Relaxed structures from a DFT study of a free-standing (111) film of 6 cation layers cut from polar orthorhombic (Pca21) HfO2; polar axis c, 1×2 cell, with 2 × (OH⁻ added on the positive face and H⁺ added on the negative face), doped with 2 Y for Hf and 1 O vacancy per 90 Å² cell

They can include metastable forms, forms that only their symmetry keeps from distorting, and reference structures, such as a clean host or a free molecule. Many lattices were held, and may come from another functional. Learned potentials proposed many of the starting structures, and made any amorphous part.

A film (4 H, 46 Hf, 97 O and 2 Y atoms), relaxed in r2SCAN+rVV10:
149
Lattice="7.1084 0 0 7.0753 12.638 0 0 0 33" pbc="T T F"
H 9.165 11.4 6.994
H 8.549 3.745 7.051
O 8.017 3.286 7.709
O 9.074 10.931 7.828
O 4.648 6.314 8.182
O 12.187 11.876 8.244
O 8.809 5.761 8.275
O 0.453 0.431 8.363
O 7.154 8.775 8.415
O 3.737 2.653 8.461
Hf 3.543 4.837 9.005
O 10.483 8.774 8.969
Hf 7.053 11.165 8.961
Hf 1.751 1.787 9.1
Hf 5.261 1.231 9.213
Hf 8.748 7.634 9.177
Hf 5.4 7.913 9.151
Hf 10.672 10.89 9.267
Hf 7.315 4.54 9.371
O 6.76 2.579 9.643
O 3.322 0.303 9.709
O 6.969 6.562 9.839
O 12.588 9.96 9.958
O 9.111 3.714 10.083
O 5.186 4.581 10.128
O 8.562 10.877 10.249
O 9.975 6.345 10.396
O 13.288 12.534 10.499
O 1.55 1.344 11.13
O 4.585 1.986 11.1
O 8.223 8.325 11.104
O 5.165 7.695 11.18
O 10.749 10.879 11.436
O 7.308 4.62 11.546
Hf 3.455 0.415 11.895
Hf 5.416 3.625 11.946
Hf 7.067 6.763 11.955
Hf 12.339 9.634 12.114
Hf 8.879 9.997 12.087
Hf 8.848 3.26 12.166
Hf 10.705 6.523 12.246
Hf 7.13 0.208 12.267
O 3.429 4.42 12.309
O 6.89 10.74 12.383
O 10.482 8.582 12.745
O 6.969 2.278 12.777
O 5.491 5.715 12.862
O 8.987 12.003 12.931
O 5.124 0.152 13.07
O 8.719 6.453 13.087
O 2.836 1.888 13.195
O 6.413 8.28 13.302
O 5.222 3.447 14.085
O 11.697 10.317 14.087
O 8.4 3.926 14.198
O 8.67 9.678 14.177
O 3.69 6.572 14.448
O 7.221 0.29 14.491
Hf 6.959 2.426 14.929
Hf 5.3 5.307 14.899
Hf 10.547 8.764 14.876
Hf 12.388 12.012 15.015
Hf 8.956 5.684 15.053
Hf 8.745 11.617 15.099
Y 3.475 2.319 15.204
O 6.956 6.404 15.221
Hf 7.102 8.54 15.214
O 3.338 0.069 15.251
O 6.838 10.576 15.711
O 8.998 7.682 15.898
O 5.097 8.257 15.926
O 5.47 1.39 15.955
O 3.628 4.621 16.015
O 1.408 2.235 16.196
O 6.33 4.057 16.268
O 9.932 10.274 16.268
O 8.128 12.296 17.049
O 12.171 11.698 17.133
O 8.64 5.341 17.157
O 7.21 8.654 17.425
O 3.552 2.243 17.555
Hf 6.911 10.752 17.86
Hf 1.68 1.311 18.017
Hf 3.282 4.3 18.02
Hf 5.148 0.978 18.05
Hf 7.046 4.194 18.147
Hf 8.67 7.321 18.054
Y 5.225 7.706 18.072
O 10.264 8.527 18.247
Hf 10.563 10.564 18.18
O 6.807 2.123 18.294
O 6.886 6.228 18.722
O 10.378 12.589 18.722
O 8.857 3.384 18.925
O 5.077 4.23 18.91
O 12.445 9.768 18.884
O 8.571 10.526 19.03
O 10.155 6.084 19.087
O 13.445 12.322 19.231
O 4.564 1.69 20.037
O 8.126 7.97 20.022
O 1.539 1.1 20.134
O 5.115 7.444 20.251
O 7.103 4.272 20.433
O 10.656 10.606 20.441
Hf 3.377 0.13 20.823
Hf 6.92 6.444 20.836
Hf 5.278 3.341 20.935
Hf 8.809 9.663 20.942
O 3.284 4.141 21.05
Hf 8.668 3.017 21.097
Hf 3.529 6.276 21.106
Hf 12.224 9.369 21.106
Hf 7.034 12.565 21.103
O 6.826 10.448 21.185
O 6.83 1.942 21.674
O 10.355 8.275 21.676
O 5.331 5.411 21.797
O 8.878 11.75 21.806
O 8.652 6.066 21.866
O 12.16 12.41 21.902
O 2.828 1.694 22.221
O 6.423 8.012 22.247
O 5.069 3.145 23.011
O 8.058 3.7 23
O 8.629 9.473 23.043
O 11.597 10.021 23.015
O 3.585 6.33 23.347
O 0.034 0.011 23.371
Hf 8.794 5.454 23.808
Hf 12.324 11.775 23.827
Hf 6.91 2.093 23.865
Hf 5.065 4.968 23.872
Hf 10.453 8.42 23.872
Hf 8.598 11.293 23.88
Hf 3.342 1.97 24.117
Hf 6.895 8.3 24.134
O 6.787 6.017 24.163
O 10.313 12.357 24.177
O 5.204 1.117 24.637
O 3.207 4.122 24.577
O 8.754 7.42 24.635
O 6.745 10.44 24.597
O 1.497 1.777 24.866
O 5.042 8.081 24.867
O 6.147 3.627 25.216
O 9.701 9.953 25.23
H 6.656 3.926 25.972
H 10.19 10.233 26.006

A film (4 H, 46 Hf, 97 O and 2 Y atoms), relaxed in r2SCAN+rVV10:
149
Lattice="7.1084 0 0 7.0753 12.638 0 0 0 33" pbc="T T F"
H 9.13 11.408 7.015
H 8.546 3.765 7.1
O 8.006 3.294 7.742
O 9.043 10.906 7.83
O 4.642 6.28 8.222
O 8.786 5.757 8.33
O 12.158 11.878 8.264
O 0.459 0.412 8.394
O 7.13 8.747 8.439
O 3.703 2.656 8.506
O 10.46 8.758 8.989
Hf 7.031 11.154 8.97
Hf 1.72 1.793 9.134
Hf 3.519 4.833 9.07
Hf 5.217 1.24 9.244
Hf 8.721 7.625 9.233
Hf 5.38 7.892 9.174
Hf 10.639 10.874 9.266
Hf 7.283 4.532 9.415
O 6.735 2.563 9.644
O 3.282 0.293 9.717
O 6.943 6.547 9.89
O 12.566 9.948 9.965
O 9.068 3.718 10.134
O 5.158 4.57 10.204
O 8.52 10.854 10.261
O 9.967 6.349 10.444
O 13.243 12.53 10.519
O 4.543 1.994 11.14
O 1.556 1.371 11.191
O 5.144 7.68 11.203
O 8.176 8.322 11.155
O 10.715 10.858 11.425
O 7.275 4.61 11.609
Hf 3.436 0.384 11.88
Hf 5.372 3.634 12.044
Hf 7.006 6.745 12.008
Hf 12.311 9.625 12.1
Hf 8.849 9.993 12.123
Hf 8.791 3.251 12.217
Hf 7.075 0.214 12.279
Hf 10.69 6.51 12.3
O 3.367 4.411 12.354
O 6.86 10.732 12.426
O 6.893 2.265 12.751
O 10.477 8.571 12.759
O 8.969 12.04 12.896
O 5.445 5.72 12.964
O 5.018 0.057 13.097
O 8.684 6.459 13.113
O 2.884 1.865 13.331
O 6.351 8.286 13.341
O 11.639 10.321 14.059
O 5.116 3.483 14.176
O 8.396 3.897 14.235
O 8.666 9.615 14.192
O 7.07 0.205 14.447
O 10.741 6.611 14.524
Hf 10.522 8.759 14.895
Y 6.943 2.375 15.05
Hf 8.894 5.689 15.046
Hf 12.517 11.843 15.009
Hf 3.504 2.456 15.138
Hf 5.209 5.369 15.13
O 6.926 6.432 15.243
Hf 7.114 8.536 15.212
Y 8.741 11.734 15.166
O 4.942 1.135 15.746
O 3.352 4.353 15.816
O 6.883 10.552 15.779
O 1.837 1.569 15.876
O 8.978 7.736 15.952
O 5.115 8.447 16.017
O 10.111 10.386 16.266
O 6.269 4.093 16.376
O 4.544 6.06 17.121
O 12.227 11.71 17.139
O 8.638 5.397 17.157
O 8.064 12.299 17.259
O 3.648 2.38 17.496
O 7.162 8.598 17.48
O 6.886 2.088 17.867
Hf 3.414 4.476 17.935
Hf 6.936 10.752 17.924
Hf 5.158 0.988 18.029
Hf 1.793 1.366 17.979
Hf 5.293 7.706 17.987
Hf 8.724 7.327 18.072
Hf 7.058 4.27 18.197
O 10.411 8.452 18.228
Hf 10.628 10.537 18.194
O 6.86 6.293 18.709
O 10.401 12.607 18.666
O 8.883 3.388 18.84
O 12.466 9.728 18.893
O 5.101 4.17 19.029
O 8.647 10.432 19
O 9.879 5.998 19.275
O 13.378 12.34 19.276
O 4.604 1.686 19.999
O 8.12 8.001 20.045
O 1.542 1.099 20.093
O 5.09 7.417 20.115
O 7.142 4.277 20.427
O 10.693 10.624 20.437
Hf 3.402 0.135 20.804
Hf 6.931 6.457 20.82
Hf 8.838 9.666 20.948
Hf 5.283 3.343 20.96
Hf 8.697 3.021 21.069
O 3.295 4.121 21.147
Hf 3.516 6.26 21.126
Hf 12.241 9.343 21.075
Hf 7.043 12.574 21.113
O 6.842 10.447 21.159
O 6.847 1.95 21.662
O 10.389 8.273 21.667
O 5.355 5.417 21.804
O 8.897 11.748 21.79
O 8.634 6.096 21.908
O 12.165 12.433 21.911
O 2.851 1.673 22.198
O 6.375 7.994 22.219
O 5.087 3.137 23.04
O 8.074 3.695 22.989
O 8.628 9.458 23.035
O 11.608 10.022 22.996
O 0.048 0.007 23.362
O 3.588 6.327 23.367
Hf 8.793 5.448 23.823
Hf 12.331 11.77 23.823
Hf 6.928 2.094 23.865
Hf 5.072 4.967 23.882
Hf 10.466 8.418 23.869
Hf 8.61 11.287 23.87
Hf 3.362 1.966 24.104
Hf 6.899 8.292 24.114
O 6.786 6.027 24.181
O 10.322 12.352 24.176
O 5.219 1.109 24.639
O 3.219 4.113 24.584
O 8.757 7.428 24.637
O 6.759 10.435 24.584
O 1.517 1.772 24.855
O 5.054 8.095 24.864
O 6.181 3.629 25.22
O 9.714 9.953 25.218
H 6.682 3.921 25.984
H 10.21 10.247 25.985

A film (4 H, 46 Hf, 97 O and 2 Y atoms), relaxed in r2SCAN+rVV10:
149
Lattice="7.1084 0 0 7.0753 12.638 0 0 0 32.9" pbc="T T F"
H 8.59 3.72 6.975
H 9.19 11.461 7.005
O 8.039 3.256 7.613
O 9.122 10.841 7.738
O 4.645 6.258 8.096
O 0.605 0.334 8.214
O 8.804 5.722 8.192
O 12.179 11.87 8.198
O 7.146 8.735 8.32
O 3.69 2.592 8.408
O 10.5 8.735 8.879
Hf 7.076 11.158 8.86
Hf 1.733 1.757 9.03
Hf 3.518 4.811 8.956
Hf 5.397 7.861 9.04
Hf 8.756 7.596 9.072
Hf 5.184 1.22 9.177
Hf 10.672 10.849 9.203
Hf 7.283 4.483 9.266
O 6.747 2.504 9.476
O 3.296 0.251 9.689
O 6.957 6.515 9.73
O 12.598 9.914 9.899
O 9.07 3.706 10.019
O 5.165 4.505 10.055
O 8.554 10.842 10.172
O 9.993 6.313 10.324
O 13.357 12.527 10.372
O 8.272 8.266 10.973
O 1.545 1.37 11.103
O 4.552 1.969 11.061
O 5.134 7.637 11.075
O 7.248 4.559 11.444
O 10.732 10.82 11.387
Hf 3.399 0.397 11.845
Hf 7.056 6.67 11.835
Hf 5.356 3.63 11.942
Hf 12.347 9.536 11.967
Hf 8.835 9.945 11.98
Hf 8.796 3.27 12.117
Hf 7.082 0.187 12.198
O 3.374 4.421 12.249
Hf 10.681 6.513 12.207
O 6.85 10.714 12.329
O 6.886 2.248 12.684
O 10.498 8.634 12.722
O 5.437 5.695 12.822
O 8.961 11.998 12.859
O 12.135 12.633 12.904
O 8.727 6.431 12.966
O 6.586 8.257 13.012
O 2.834 1.948 13.245
O 8.137 4.017 14.022
O 5.118 3.363 14.071
O 8.678 9.733 14.086
O 7.206 0.334 14.397
O 10.758 6.658 14.49
O 12.184 9.589 14.497
Hf 6.955 2.426 14.834
Hf 7.008 8.644 14.949
Hf 10.352 8.764 14.882
Hf 5.197 5.283 14.992
Hf 8.813 5.693 14.964
O 6.794 6.506 15.039
Y 12.327 11.861 14.97
Hf 8.688 11.731 15.054
O 3.236 0.243 15.234
Hf 3.544 2.251 15.152
O 3.323 4.308 15.642
O 8.776 7.759 15.688
O 7.066 10.575 15.776
O 5.406 1.438 15.868
O 1.527 2.209 15.979
O 10.084 10.488 16.04
O 6.382 4.007 16.187
O 4.701 5.992 16.923
O 8.633 5.404 17.039
O 6.67 8.502 17.103
O 8.115 12.348 17.068
O 12.234 11.686 17.171
O 3.619 2.317 17.401
O 10.701 8.5 17.364
Hf 3.394 4.499 17.763
Hf 6.928 10.738 17.824
Hf 1.756 1.408 17.897
Hf 5.204 1.022 17.971
Y 8.66 7.526 17.953
Hf 10.689 10.538 18.041
Hf 7.075 4.267 18.08
Hf 5.209 7.528 18.099
O 6.88 2.155 18.161
O 10.385 12.588 18.6
O 6.851 6.254 18.73
O 8.694 10.057 18.653
O 8.945 3.493 18.796
O 5.078 4.149 18.889
O 12.458 9.698 18.883
O 10.186 6.194 19.071
O 13.526 12.322 19.169
O 4.614 1.671 19.938
O 1.577 1.144 20.022
O 5.114 7.477 20.143
O 8.071 8.016 20.097
O 10.622 10.603 20.284
O 7.13 4.288 20.366
Hf 3.396 0.151 20.704
Hf 5.284 3.363 20.836
Hf 6.938 6.455 20.808
Hf 8.829 9.668 20.908
Hf 8.701 3.055 20.976
O 3.298 4.161 21.043
Hf 3.516 6.272 21.045
Hf 12.249 9.405 21.041
Hf 14.167 12.618 21.035
O 6.876 10.469 21.058
O 6.852 1.971 21.586
O 10.378 8.293 21.605
O 5.338 5.436 21.73
O 8.898 11.769 21.701
O 8.665 6.083 21.831
O 12.175 12.391 21.796
O 2.859 1.699 22.114
O 6.345 8.039 22.208
O 5.088 3.16 22.939
O 8.088 3.716 22.921
O 11.572 10.061 22.932
O 8.63 9.481 22.971
O 0.049 0.03 23.279
O 3.598 6.351 23.318
Hf 12.332 11.801 23.741
Hf 6.932 2.122 23.775
Hf 5.073 4.974 23.803
Hf 8.807 5.462 23.762
Hf 10.464 8.435 23.812
Hf 8.611 11.316 23.796
Hf 3.358 1.989 24.014
O 6.789 6.042 24.096
Hf 6.889 8.315 24.08
O 10.321 12.377 24.09
O 5.217 1.132 24.541
O 3.223 4.128 24.516
O 6.749 10.467 24.506
O 8.758 7.443 24.575
O 1.515 1.784 24.773
O 5.044 8.138 24.83
O 6.178 3.641 25.14
O 9.692 9.981 25.155
H 6.671 3.923 25.913
H 10.186 10.271 25.925

A film (4 H, 46 Hf, 97 O and 2 Y atoms), relaxed in r2SCAN+rVV10:
149
Lattice="7.1084 0 0 7.0753 12.638 0 0 0 33.3" pbc="T T F"
H 10.051 10.945 7.016
O 9.591 11.03 7.854
H 8.662 12.238 8.027
O 0.888 0.161 8.501
O 8.672 5.491 8.611
O 4.552 6.305 8.555
O 12.261 11.833 8.56
O 3.398 2.716 8.692
O 6.887 8.964 8.687
O 7.081 2.662 9.119
O 10.606 8.851 9.247
Y 5.203 1.398 9.421
Hf 3.431 4.853 9.359
Y 8.696 7.735 9.436
Hf 6.877 11.048 9.381
Hf 1.822 1.754 9.538
Hf 5.303 7.923 9.505
Hf 10.709 10.897 9.609
Hf 7.268 4.584 9.812
O 3.291 0.294 10.12
O 6.853 6.586 10.211
O 5.177 4.308 10.377
O 8.642 10.68 10.38
O 9.032 3.699 10.509
O 12.549 10.033 10.456
O 6.459 0.009 10.725
O 9.986 6.308 10.755
O 4.558 2.03 11.545
O 1.553 1.428 11.566
O 5.081 7.741 11.568
O 8.094 8.367 11.556
O 10.698 10.943 11.842
O 7.193 4.617 11.911
Hf 3.427 0.451 12.274
Hf 6.964 6.811 12.329
Hf 5.296 3.689 12.417
Hf 8.837 10.031 12.4
Hf 12.276 9.668 12.524
Hf 7.082 0.247 12.611
Hf 8.775 3.324 12.587
Hf 10.633 6.577 12.628
O 3.343 4.464 12.709
O 6.862 10.788 12.69
O 6.88 2.297 13.13
O 10.414 8.625 13.121
O 5.394 5.742 13.28
O 8.928 12.07 13.273
O 5.096 0.15 13.404
O 8.644 6.483 13.426
O 2.797 1.976 13.701
O 6.306 8.321 13.699
O 5.097 3.404 14.524
O 8.118 4.036 14.482
O 8.628 9.731 14.514
O 11.636 10.367 14.458
O 7.167 0.303 14.853
O 10.715 6.628 14.858
Hf 6.944 2.458 15.265
Hf 10.483 8.789 15.255
Hf 5.168 5.335 15.45
Hf 8.852 5.703 15.375
Hf 8.701 11.657 15.444
Hf 12.38 12.015 15.364
O 3.315 0.137 15.603
Hf 3.522 2.246 15.57
O 6.854 6.459 15.593
Hf 7.057 8.572 15.562
O 3.31 4.293 16.074
O 6.842 10.613 16.069
O 5.38 1.419 16.238
O 8.919 7.743 16.235
O 1.529 2.174 16.366
O 5.064 8.504 16.365
O 6.329 4.001 16.631
O 9.862 10.32 16.627
O 4.556 6.034 17.397
O 8.091 12.352 17.395
O 8.629 5.416 17.462
O 12.166 11.732 17.459
O 3.596 2.296 17.794
O 7.133 8.616 17.79
Hf 3.381 4.46 18.203
Hf 6.917 10.778 18.199
Hf 1.73 1.38 18.308
Hf 5.267 7.703 18.306
Hf 5.165 1.013 18.387
Hf 8.701 7.336 18.386
O 6.852 2.136 18.533
Hf 7.057 4.246 18.501
O 10.39 8.456 18.533
Hf 10.593 10.565 18.497
O 6.84 6.292 19.012
O 10.377 12.61 19.012
O 8.914 3.43 19.178
O 12.452 9.75 19.178
O 5.066 4.162 19.3
O 8.603 10.48 19.298
O 9.891 6.011 19.554
O 13.429 12.328 19.553
O 4.569 1.691 20.337
O 8.106 8.012 20.336
O 1.539 1.117 20.418
O 5.077 7.437 20.416
O 7.124 4.299 20.729
O 10.661 10.618 20.727
Hf 3.375 0.144 21.123
Hf 6.912 6.464 21.123
Hf 8.811 9.676 21.249
Hf 5.273 3.356 21.25
Hf 8.685 3.041 21.376
Hf 10.606 6.269 21.419
Hf 12.222 9.36 21.374
Hf 14.143 12.587 21.419
O 3.285 4.138 21.468
O 6.822 10.457 21.469
O 6.832 1.962 21.966
O 10.369 8.281 21.965
O 5.338 5.435 22.097
O 8.875 11.754 22.097
O 8.619 6.11 22.201
O 12.157 12.428 22.202
O 2.822 1.688 22.516
O 6.359 8.007 22.516
O 5.074 3.149 23.333
O 8.05 3.713 23.294
O 8.611 9.468 23.333
O 11.587 10.033 23.293
O 0.034 0.019 23.665
O 3.572 6.338 23.665
Hf 8.778 5.461 24.12
Hf 12.315 11.78 24.121
Hf 6.91 2.108 24.166
Hf 5.055 4.976 24.175
Hf 10.448 8.427 24.165
Hf 8.592 11.295 24.176
Hf 3.343 1.98 24.412
Hf 6.88 8.299 24.411
O 6.769 6.04 24.473
O 10.306 12.359 24.473
O 5.202 1.119 24.937
O 3.202 4.126 24.882
O 8.74 7.438 24.937
O 6.74 10.444 24.882
O 1.498 1.787 25.162
O 5.036 8.106 25.161
O 6.157 3.642 25.519
O 9.695 9.961 25.519
H 6.656 3.935 26.284
H 10.194 10.253 26.284

A film (4 H, 46 Hf, 97 O and 2 Y atoms), relaxed in r2SCAN+rVV10:
149
Lattice="7.1084 0 0 7.0753 12.638 0 0 0 33.2" pbc="T T F"
H 9.702 10.528 7.017
O 9.399 10.941 7.829
H 8.757 12.436 7.774
O 1.026 0.405 8.208
O 4.514 6.263 8.431
O 8.645 5.399 8.496
O 6.888 8.755 8.472
O 12.143 12.122 8.513
O 3.563 2.623 8.732
Y 7.015 11.038 9.041
O 10.579 8.836 9.062
O 6.887 2.565 9.186
Hf 3.432 4.836 9.283
Y 8.684 7.657 9.278
Hf 5.292 7.903 9.365
Hf 5.174 1.305 9.486
Hf 1.856 1.744 9.487
Hf 10.698 10.881 9.525
Hf 7.214 4.55 9.72
O 3.303 0.316 10.084
O 6.85 6.541 10.107
O 12.507 9.99 10.248
O 8.994 3.668 10.384
O 5.138 4.394 10.364
O 8.731 10.745 10.353
O 6.432 0.168 10.622
O 9.961 6.284 10.648
O 4.581 2.017 11.402
O 5.088 7.713 11.443
O 8.083 8.369 11.412
O 1.569 1.413 11.501
O 7.202 4.6 11.817
O 10.757 10.958 11.759
Hf 3.43 0.432 12.229
Hf 6.977 6.807 12.21
Hf 5.307 3.689 12.334
Hf 12.303 9.653 12.348
Hf 8.85 10.019 12.276
Hf 7.097 0.241 12.513
Hf 8.775 3.32 12.495
Hf 10.648 6.567 12.512
O 6.866 10.796 12.53
O 3.342 4.451 12.605
O 6.887 2.293 13.04
O 10.429 8.621 12.987
O 5.408 5.731 13.18
O 8.942 12.051 13.186
O 5.117 0.178 13.318
O 8.656 6.482 13.313
O 2.824 1.98 13.604
O 6.325 8.321 13.573
O 11.669 10.359 14.329
O 5.107 3.403 14.432
O 8.128 4.033 14.384
O 8.64 9.726 14.406
O 10.73 6.628 14.74
O 7.183 0.294 14.751
Hf 10.505 8.791 15.125
Hf 6.956 2.452 15.172
Hf 5.181 5.337 15.348
Hf 8.869 5.707 15.266
Hf 8.716 11.646 15.344
Hf 12.393 11.999 15.26
Hf 7.07 8.569 15.441
O 3.331 0.133 15.493
Hf 3.543 2.244 15.479
O 6.87 6.458 15.484
O 3.321 4.294 15.97
O 6.859 10.607 15.966
O 5.396 1.413 16.141
O 8.938 7.743 16.121
O 1.546 2.169 16.264
O 5.078 8.498 16.251
O 6.341 4 16.53
O 9.893 10.317 16.512
O 4.567 6.035 17.29
O 8.11 12.346 17.294
O 8.643 5.416 17.354
O 12.183 11.728 17.355
O 3.611 2.293 17.693
O 7.147 8.613 17.678
Hf 3.394 4.46 18.099
Hf 6.932 10.773 18.094
Hf 1.744 1.377 18.206
Hf 5.283 7.704 18.195
Hf 5.182 1.008 18.285
Hf 8.716 7.337 18.274
O 6.868 2.133 18.428
Hf 7.073 4.245 18.398
O 10.405 8.454 18.427
Hf 10.609 10.56 18.389
O 6.854 6.291 18.903
O 10.393 12.606 18.907
O 8.93 3.428 19.072
O 12.467 9.746 19.07
O 5.081 4.162 19.196
O 8.62 10.475 19.19
O 9.903 6.01 19.447
O 13.446 12.325 19.449
O 4.585 1.688 20.234
O 8.12 8.01 20.228
O 1.555 1.114 20.314
O 5.092 7.434 20.308
O 7.14 4.297 20.623
O 10.677 10.616 20.621
Hf 3.391 0.141 21.018
Hf 6.927 6.463 21.014
Hf 5.289 3.355 21.145
Hf 8.827 9.672 21.143
Hf 8.7 3.039 21.271
Hf 3.512 6.266 21.311
Hf 12.237 9.357 21.268
Hf 7.05 12.584 21.316
O 3.3 4.136 21.363
O 6.838 10.454 21.362
O 6.847 1.959 21.86
O 10.385 8.279 21.858
O 5.353 5.433 21.991
O 8.891 11.75 21.992
O 8.634 6.108 22.096
O 12.173 12.425 22.098
O 2.838 1.685 22.412
O 6.374 8.004 22.409
O 5.089 3.147 23.228
O 8.065 3.711 23.188
O 8.627 9.465 23.227
O 11.603 10.03 23.188
O 0.05 0.016 23.561
O 3.587 6.336 23.558
Hf 8.793 5.459 24.014
Hf 12.33 11.777 24.017
Hf 6.925 2.105 24.06
Hf 5.07 4.974 24.07
Hf 10.463 8.424 24.058
Hf 8.608 11.291 24.071
Hf 3.358 1.978 24.308
Hf 6.896 8.296 24.306
O 6.783 6.039 24.369
O 10.321 12.357 24.37
O 5.217 1.116 24.833
O 3.218 4.124 24.777
O 8.755 7.435 24.832
O 6.755 10.442 24.778
O 1.513 1.785 25.057
O 5.051 8.103 25.056
O 6.173 3.64 25.413
O 9.711 9.958 25.413
H 6.668 3.928 26.183
H 10.205 10.245 26.183

A film (4 H, 46 Hf, 97 O and 2 Y atoms), relaxed in r2SCAN+rVV10:
149
Lattice="7.1084 0 0 7.0753 12.638 0 0 0 33.1" pbc="T T F"
H 9.658 10.308 7
H 8.817 12.416 7.65
O 9.416 10.845 7.758
O 1.079 0.36 8.088
O 8.812 5.858 8.374
O 4.81 6.14 8.413
O 12.135 12.073 8.419
O 7.089 8.687 8.519
O 3.563 2.638 8.624
O 6.848 2.428 9.031
Y 7.051 11.048 8.971
O 10.487 8.694 9.064
Hf 3.385 4.872 9.204
Hf 5.358 7.87 9.331
Hf 5.164 1.273 9.38
Hf 1.823 1.771 9.375
Y 6.977 4.637 9.378
Hf 8.702 7.652 9.384
Hf 10.688 10.871 9.443
O 3.281 0.294 9.988
O 6.937 6.662 10.112
O 12.484 9.936 10.104
O 8.951 3.728 10.182
O 8.738 10.75 10.292
O 4.955 4.453 10.401
O 6.434 0.112 10.52
O 9.945 6.359 10.578
O 4.615 1.995 11.296
O 8.19 8.349 11.336
O 1.556 1.452 11.382
O 5.094 7.7 11.38
O 7.134 4.602 11.741
O 10.778 10.954 11.674
Hf 3.425 0.462 12.131
Hf 6.979 6.765 12.179
Hf 8.88 10.035 12.214
Hf 8.718 3.374 12.335
Hf 5.288 3.686 12.262
Hf 12.309 9.65 12.278
Hf 7.087 0.247 12.408
O 6.872 10.782 12.421
O 3.295 4.473 12.549
Hf 10.654 6.564 12.465
O 10.449 8.623 12.931
O 6.885 2.285 12.955
O 5.393 5.74 13.138
O 8.936 12.067 13.083
O 5.113 0.173 13.222
O 8.664 6.492 13.25
O 2.818 2.006 13.484
O 6.352 8.329 13.489
O 11.687 10.357 14.247
O 8.115 4.042 14.29
O 8.646 9.743 14.328
O 5.1 3.411 14.358
O 7.177 0.292 14.659
O 10.724 6.634 14.681
Hf 6.957 2.458 15.076
Hf 10.508 8.798 15.061
Hf 8.864 5.697 15.194
Hf 12.393 12.01 15.173
Hf 5.18 5.339 15.284
Hf 8.712 11.66 15.262
O 3.329 0.14 15.389
Hf 3.528 2.251 15.368
O 6.869 6.466 15.408
Hf 7.075 8.577 15.369
O 3.315 4.297 15.896
O 6.86 10.613 15.889
O 5.39 1.422 16.047
O 8.934 7.752 16.046
O 1.543 2.168 16.171
O 5.083 8.502 16.173
O 6.349 4.007 16.449
O 9.898 10.331 16.431
O 4.567 6.04 17.22
O 8.112 12.353 17.21
O 8.642 5.424 17.28
O 12.181 11.74 17.27
O 3.606 2.299 17.605
O 7.147 8.622 17.604
Hf 3.392 4.463 18.022
Hf 6.931 10.784 18.015
Hf 1.744 1.387 18.121
Hf 5.284 7.712 18.12
Hf 5.178 1.021 18.195
Hf 8.717 7.345 18.198
O 6.868 2.141 18.342
Hf 7.07 4.253 18.319
O 10.406 8.464 18.344
Hf 10.609 10.572 18.311
O 6.853 6.3 18.827
O 10.392 12.616 18.826
O 8.927 3.435 18.993
O 12.466 9.757 18.991
O 5.08 4.166 19.116
O 8.62 10.485 19.11
O 9.902 6.018 19.37
O 13.444 12.336 19.365
O 1.554 1.124 20.231
O 4.584 1.698 20.151
O 5.09 7.445 20.231
O 8.12 8.019 20.151
O 7.138 4.306 20.545
O 10.676 10.626 20.542
Hf 3.39 0.152 20.937
Hf 6.926 6.472 20.937
Hf 5.287 3.362 21.066
Hf 8.826 9.684 21.064
Hf 8.699 3.047 21.192
Hf 10.619 6.276 21.234
Hf 12.236 9.368 21.19
Hf 14.156 12.595 21.232
O 3.298 4.145 21.283
O 6.837 10.465 21.281
O 6.846 1.969 21.781
O 10.383 8.289 21.78
O 5.351 5.442 21.912
O 8.889 11.761 21.911
O 8.633 6.117 22.018
O 12.171 12.435 22.017
O 2.837 1.695 22.332
O 6.373 8.015 22.331
O 8.064 3.721 23.11
O 8.625 9.476 23.148
O 11.602 10.04 23.109
O 5.088 3.157 23.15
O 0.048 0.027 23.479
O 3.585 6.346 23.48
Hf 8.792 5.469 23.936
Hf 12.33 11.788 23.936
Hf 6.924 2.115 23.981
Hf 5.069 4.985 23.991
Hf 10.462 8.435 23.98
Hf 8.607 11.303 23.99
Hf 3.357 1.988 24.228
Hf 6.894 8.308 24.227
O 6.782 6.048 24.291
O 10.32 12.367 24.29
O 3.216 4.134 24.699
O 6.754 10.453 24.699
O 5.216 1.126 24.751
O 8.753 7.446 24.751
O 1.512 1.794 24.978
O 5.049 8.114 24.977
O 6.172 3.65 25.335
O 9.709 9.969 25.334
H 6.671 3.942 26.1
H 10.209 10.262 26.099
